Calculated properties

| Crystal | Symmetry | Case | Theory | Density of states within about 0.4 eV of the Fermi energy [states/eV per atom] |
|---|---|---|---|---|
| Pt2CuGa | I4/mmm, No. 139 | - | PBEsol | 0.266 |
| VZn3Ga3 | R-3m | Al substituting for Zn, 1 in 12 | HISS+SOC | 0.240 |